Computed values

At the HSE06 level, free-standing InSe monolayer with As at the In site (remark: a lower bound, as the guest's own compounds aren't counted; not checked against measurements) shows a formation energy when neutral (In-rich, with As from solid As) of 2.26 eV and a formation energy when neutral (Se-rich, with As from solid As) of 0.97 eV. At the HSE06 level, neighbouring Sb_B + V_N pair in unsupported monolayer h-BN (remark: depends on the cell's size; a lower bound, as the guest's own compounds aren't counted; not checked against measurements) shows a formation energy when neutral (B-rich, with Sb from solid Sb) of 6.45 eV and a formation energy when neutral (N-rich, with Sb from solid Sb) of 6.45 eV. According to rev-vdW-DF2, Se-substitutional F in freestanding ML 1T-HfSe$_2$ (remark: depends on the cell's size; a lower bound, as the guest's own compounds aren't counted; not checked against measurements) has a formation energy when neutral (Hf-rich, with F from F2 gas) of -4.34 eV and a formation energy when neutral (Se-rich, with F from F2 gas) of -2.43 eV. According to rev-vdW-DF2, N on Se's site in free-standing monolayer 2H-MoSe2 (remark: not checked against measurements) has a formation energy when neutral (from N2 gas and solid Se) of 1.33 eV. According to r2SCAN+rVV10, free-standing SnO monolayer with Sb at the Sn site (remark: a lower bound, as the guest's own compounds aren't counted; not checked against measurements) has a formation energy when neutral (Sn-rich, with Sb from solid Sb) of 1.83 eV and a formation energy when neutral (O-rich, with Sb from solid Sb) of -0.80 eV. At the rev-vdW-DF2 level, Ag substituting for Te in free-standing monolayer 2H-MoTe$_2$ (remark: not checked against measurements) shows a formation energy when neutral (from fcc Ag and solid Te) of 2.51 eV. According to rev-vdW-DF2, Bi adatom on free-standing phosphorene (remark: not checked against measurements) has a formation energy when neutral (from solid Bi) of 1.74 eV. According to r2SCAN+rVV10, Sc on W's site in free-standing monolayer 2H-WS2 (remark: a lower bound, as the guest's own compounds aren't counted; not checked against measurements) has a formation energy when neutral (W-rich, with Sc from hcp Sc) of 0.00 eV and a formation energy when neutral (S-rich, with Sc from hcp Sc) of -2.55 eV. At the rev-vdW-DF2 level, the P_Se + V_Se pair on opposite faces of a free-standing 2H-WSe$_2$ monolayer (remark: a lower bound, as the guest's own compounds aren't counted; not checked against measurements) shows a formation energy when neutral (W-rich, with P from black P) of 2.49 eV and a formation energy when neutral (Se-rich, with P from black P) of 3.97 eV. At the HSE06 level, Sn on Bi's site in free-standing monolayer BiOCl (remark: not checked against measurements) shows a formation energy when neutral (from α-Sn and solid Bi) of 0.79 eV. At the HSE06 level, O adatom on freestanding monolayer 1T-SnS$_2$ (remark: the same atoms are lower as another defect; not checked against measurements) shows a formation energy when neutral (from O2 gas) of -0.58 eV. At the rev-vdW-DF2 level, a single-atom Ge adsorbate on free-standing puckered GeSe monolayer (remark: the same atoms are lower as another defect; not checked against measurements) shows a formation energy when neutral (from diamond-structure Ge) of 1.61 eV, a formation energy when neutral (Ge-rich) of 1.61 eV and a formation energy when neutral (Se-rich) of 1.90 eV. According to rev-vdW-DF2, a pair of chlorine atoms replacing neighboring sulfur atoms on opposite faces of a free-standing 2H-phase MoS$_2$ monolayer (remark: a lower bound, as the guest's own compounds aren't counted; not checked against measurements) has a formation energy when neutral (Mo-rich, with Cl from Cl2 gas) of -0.60 eV and a formation energy when neutral (S-rich, with Cl from Cl2 gas) of 2.07 eV. At the rev-vdW-DF2 level, Zr-substitutional Se in freestanding ML 1T-ZrSe$_2$ (remark: depends on the cell's size; not checked against measurements) shows a formation energy when neutral (from solid Se and hcp Zr) of 4.77 eV, a formation energy when neutral (Zr-rich) of 6.72 eV and a formation energy when neutral (Se-rich) of 0.88 eV. At the HSE06 level, O-doped puckered GeS monolayer, O on the S sublattice, free-standing (remark: a lower bound, as the guest's own compounds aren't counted; not checked against measurements) shows a formation energy when neutral (Ge-rich, with O from O2 gas) of -1.72 eV and a formation energy when neutral (S-rich, with O from O2 gas) of -1.28 eV. At the HSE06 level, substitutional Nb at the Zr site in a freestanding β-ZrNCl monolayer (remark: depends on the cell's size; not checked against measurements) shows a formation energy when neutral (from bcc Nb and hcp Zr) of 2.69 eV.